Simulation summary

| crystal | symmetry | system | functional | remark | relative energy ΔE with respect to the preferred site in the middle of the terrace [eV] |
|---|---|---|---|---|---|
| Ir | Fm$\bar{3}$m, cubic | Cl adatom on the (111) surface, surface: vicinal (332) (unreconstructed), step: B (close-packed, triangular microfacet), terrace width: 12.5 Å, coverage: 1 Cl/8.1 Å of step, site: mid-terrace hcp hollow, coordination: 3 Ir_terrace | GGA-PBEsol | not checked against measurements; on a coarse k-mesh; may be a saddle | 0.19 |